We ran r²SCAN, with a whole hole on BiCu2O4 (space group I41/a) (element: O, hole: whole) and found that its first-inflection energy of the oxygen K absorption edge with a full 1s core hole is 528.3 eV, its photon energy of the first O K-edge NEXAFS peak (FCH) is 528.8 eV, its X-ray absorption cross section at the first maximum of the oxygen K edge in the full-core-hole approximation is 0.545 Mb and its O K-edge XANES main peak position with a full core hole is 533.1 eV.

When BaIn2O4 (space group P21/c) (element: O, hole: whole) is calculated with r²SCAN, with a whole hole, the first-inflection energy of the oxygen K absorption edge with a full 1s core hole is 531.6 eV, the photon energy of the first O K-edge NEXAFS peak (FCH) is 532.6 eV, the X-ray absorption cross section at the first maximum of the oxygen K edge in the full-core-hole approximation is 0.986 Mb and the O K-edge XANES main peak position with a full core hole is 532.6 eV.